DFT results

With PBEsol, we obtain for a (001)-oriented surface of molybdenum iron boride (MoFe2B4) (Immm, no. 71) (12.5 Å thick) a surface energy σ of 2.8 J/m2.

Calculations on a (001)-oriented surface of rutile GeO2 (P42/mnm, no. 136) (7.2 Å thick) with r2SCAN yield a surface energy σ of 2.5 J/m2.

With LDA, we obtain for a (100)-oriented surface of Zr-V-Ni compound ZrVNi4 (C2/m, no. 12) (11.7 Å thick) (remark: doubtful: it includes the strain energy of another functional's geometry) a surface energy σ of 2.7 J/m2.

With PBE, we obtain for a (110)-oriented surface of zirconium tantalum carbide (ZrTaC2) (P4/mmm, no. 123) (9.1 Å thick) (remark: doubtful: it includes the strain energy of another functional's geometry) a surface energy σ of 1.4 J/m2.

Calculations on a (110)-oriented surface of Li-Pd-Ag-In compound LiPdAgIn (F-43m, no. 216) (4.5 Å thick) with PBE (remark: doubtful: it includes the strain energy of another functional's geometry) yield a surface energy σ of 0.8 J/m2.

Calculations on a (001)-oriented surface of FeB-type HfSi (Pnma, no. 62) (15.6 Å thick) with PBEsol yield a surface energy σ of 2.6 J/m2.

With PBE+D4, we obtain for a (001)-oriented surface of orthorhombic Bi2Se3 (Pnma, no. 62) (22.9 Å thick) (remark: doubtful: it includes the strain energy of another functional's geometry) a surface energy σ of 0.4 J/m2.

With PBE, we obtain for a (001)-oriented surface of tungsten molybdenum silicide (W2MoSi6) (Immm, no. 71) (4.8 Å thick) a surface energy σ of 2.6 J/m2.

With MEAM (force field), we obtain for a (001)-oriented surface of Ir (17.3 Å thick) a surface energy σ of 2.9 J/m2.

Calculations on a (100)-oriented surface of Rb-Hg compound RbHg2 (Imma, no. 74) (10.6 Å thick) with MACE-MPA-0 (machine-learned potential) yield a surface energy σ of 0.2 J/m2.

With r2SCAN, we obtain for the (10-10) surface of PdAuSn2 (P-3m1) (7.3 Å film) (remark: doubtful: it includes the strain energy of another functional's geometry) a surface energy σ of 0.8 J/m2.

Calculations on the (10-10) surface of MgAl (R-3m) (6.2 Å film) with PBE+D3(BJ) (remark: doubtful: it includes the strain energy of another functional's geometry) yield a surface energy σ of 1.0 J/m2.

With PBE, we obtain for a (111)-oriented surface of Au-Bi compound AuBi2 (Fm-3m, no. 225) (4.1 Å thick) a surface energy σ of 0.3 J/m2.

Calculations on a (10-10)-oriented surface of ordered Hf0.5Zr0.5C (R-3m, no. 166) (4.7 Å thick) with PBEsol yield a surface energy σ of 4.2 J/m2.

Calculations on the (110) surface of InN (F-43m) (3.6 Å film) with PBE yield a surface energy σ of 1.1 J/m2.

Calculations on a (100)-oriented surface of titanium tantalum niobium carbide (Ti3Ta2NbC6) (C2/m, no. 12) (4.7 Å thick) with r2SCAN (remark: doubtful: it includes the strain energy of another functional's geometry) yield a surface energy σ of 3.9 J/m2.

Calculations on a (100)-oriented surface of zirconium cobalt hydride (ZrCoH3) (Cmcm, no. 63) (7.1 Å thick) with PBE yield a surface energy σ of 1.7 J/m2.

Calculations on a (010)-oriented surface of zirconium titanium nitride (ZrTiN) (Cmmm, no. 65) (3.8 Å thick) with PET-OMAD-S (machine-learned potential) yield a surface energy σ of 2.3 J/m2.

With PBE, we obtain for a (110)-oriented surface of Li-Ag-Sn compound Li2AgSn (Fm-3m, no. 225) (6.9 Å thick) a surface energy σ of 0.6 J/m2.

Calculations on a (110)-oriented surface of vanadium nitride (V2N) (I41/amd, no. 141) (4.2 Å thick) with PBEsol yield a surface energy σ of 3.1 J/m2.

Calculations on a (11-20)-oriented surface of CSi3 (P3m1, no. 156) (10.1 Å thick) with PBE (remark: doubtful: it includes the strain energy of another functional's geometry) yield a surface energy σ of 0.5 J/m2.

With PBEsol, we obtain for a (001)-oriented surface of sodium iron cadmium arsenide (Na2FeCdAs2) (P-4m2, no. 115) (14.4 Å thick) a surface energy σ of 0.2 J/m2.

Calculations on a (001)-oriented surface of hafnium molybdenum silicide (HfMoSi) (Pnma, no. 62) (16.3 Å thick) with PBEsol yield a surface energy σ of 2.7 J/m2.

Calculations on a (0001)-oriented surface of hafnium zirconium sulfide (HfZr2S6) (P-3m1, no. 164) (8.7 Å thick) with r2SCAN yield a surface energy σ of 0.7 J/m2.

With PBEsol, we obtain for a (100)-oriented surface of Pd-Ni compound PdNi (C2/m, no. 12) (8.5 Å thick) a surface energy σ of 1.9 J/m2.

Calculations on a (101)-oriented surface of β-BaZn2As2 (7.8 Å thick) with PBEsol yield a surface energy σ of 0.6 J/m2.

With SevenNet-l3i5 (machine-learned potential), we obtain for a (001)-oriented surface of CoNiGeSi (P21, no. 4) (9.2 Å thick) a surface energy σ of 0.8 J/m2.

Calculations on a (001)-oriented surface of perovskite NaMgF3 (Pnma, no. 62) (8.0 Å thick) with MACE-MPA-0 (machine-learned potential) yield a surface energy σ of 0.7 J/m2.

With SevenNet-0 (machine-learned potential), we obtain for the (10-10) surface of YGaPb (P-62m) (6.6 Å film) a surface energy σ of 0.7 J/m2.

Calculations on the (010) surface of Hg2Zn3S4Se (Imm2) (5.9 Å film) with PBEsol yield a surface energy σ of 0.4 J/m2.

With PET-OMAD-S (machine-learned potential), we obtain for a (001)-oriented surface of titanium nitride (TiN) (6.4 Å thick) a surface energy σ of 1.4 J/m2.

Calculations on the (010) surface of PtNiGeSi (Pmc21) (5.9 Å film) with PBEsol yield a surface energy σ of 2.0 J/m2.